First-principles data

r²SCAN+rVV10 gives K2LiPaS4 in P2/m, No. 10 a m*_DOS (electrons) of 14 m_0, an effective DOS N_c (T = 300 K) of 1.3e+21 cm^-3, a spacing of the two lowest CBs of 0.05 eV, an effective mass of holes of 2.6 m_0, a valence-band density-of-states effective mass of 5.2 m_0 and a valence-band effective DOS at 300 K of 3e+20 cm^-3.